Formula & Symmetry & Method & Calculated lowest direct bandgap [eV] \\
\hline
triclinic KNa$_{5}$C$_{6}$O$_{12}$ & No. 2 & HSE06 & 5.11 \\